Calculated properties

Crystal; Symmetry; Method; Remark; Result
trigonal Ba3As2 (tribarium diarsenide); #164; PBEsol+D3; doubtful: it includes the strain energy of another functional's geometry; enthalpy of formation -1.20 eV per atom
orthorhombic ordered SrTe0.25Se0.75; #47; MACE-MPA-0 (machine-learned potential); -; enthalpy of formation -1.98 eV per atom
rhombohedral PtCuAl4; #166; r2SCAN; -; room-temperature resistivity 7.0 uOhm cm
trigonal Ni2Sn3; #164; PBEsol; -; bulk modulus K 94 GPa
rhombohedral CaHg2Zn2Te5; #160; PBEsol; doubtful: the gap is so narrow that the bands may be inverted; reciprocal of the direction-averaged inverse hole effective mass 0.219 m₀
CaAl2Ga4; I4/mmm; PBEsol; -; lowest optical phonon frequency at Γ (imaginary shown as negative) -37.17 cm⁻¹
monoclinic RbVBr6; #12; PET-OMat-S (machine-learned potential); -; enthalpy of formation -1.07 eV per atom
tetragonal Fe2CrCSn; #123; r2SCAN; -; lowest optical phonon frequency at Γ (imaginary shown as negative) 151.6 cm⁻¹